wurtzite aluminium nitride, Asᵢ center, neutral charge state with 1 unpaired electron
functional: GGA-PBEsol
d(As–N) to the closest N atom: 1.83 Å
As–N stretching force constant for the nearest N atom: 20.9 eV/Å²
d(As–Al) to the closest Al atom: 2.24 Å
As–Al stretching force constant for the nearest Al atom: 14.7 eV/Å²
d(As–Al) for the 2nd closest Al atom: 2.27 Å
As–Al stretching force constant for the 2nd nearest Al atom: 12.4 eV/Å²